DFT results

## Ru (0001), bare, reaction Ru(dmbd)(CO)3 → C9H9O3Ru* + H* (by C-H scission; Ru(dmbd)(CO)3 = tricarbonyl(2,3-dimethylbutadiene)ruthenium) at a full inhibitor layer of acetylacetone (enol) (bound by Hacac → C5H7O2* + ½ H2; 2.5 per nm²), simulation cell cross-section 1.57 nm²
r2SCAN+rVV10 results
remark: an unconfirmed saddle; its electronic state is in doubt
Bader charge on the reacting Ru atom in the transition state: 0.03 e
Bader charge on the reacting C atom in the transition state: -0.05 e
Bader charge on the reacting H atom in the transition state: -0.16 e